Computed values

When Ta$_3$CoAu$_2$Zn$_6$ [#65] is calculated with PET-OMat-S (machine-learned potential) (remark: not the ground state), the formation energy is 0.0 eV atom⁻¹.
When PtSbSe [Pmn21] is calculated with r²SCAN, the formation energy is -0.5 eV atom⁻¹.
When Sc3PbO [Pm-3m] is calculated with GGA-PBEsol, the formation energy is -1.5 eV atom⁻¹.
We ran PET-OMat-S (machine-learned potential) on CuAl$_8$ [#139] and found that its formation energy is 0.0 eV atom⁻¹.
We ran GGA-PBEsol on InNi$_5$ [#189] and found that its formation energy is 0.0 eV atom⁻¹.
When YZn$_4$In [#65] is calculated with PET-OMat-S (machine-learned potential), the formation energy is -0.2 eV atom⁻¹.
When TiPt3Al5 [Imm2] is calculated with LAK (remark: doubtful: it includes the strain energy of another functional's geometry), the formation energy is -0.9 eV atom⁻¹.
We ran rVV10 on C$_9$H$_7$Sb$_3$ [#2] and found that its formation energy is 0.3 eV atom⁻¹.